First-principles data

Nb5Te4 (I4/m) | PBEsol | density of states within about 0.4 eV of the Fermi level 0.620 states/eV per atom | shear modulus (Hill average) 48.14 GPa | Young's modulus (Hill average) 125.0 GPa | elastic constant C11 148.0 GPa | elastic constant C12 93.41 GPa | elastic constant C13 73.09 GPa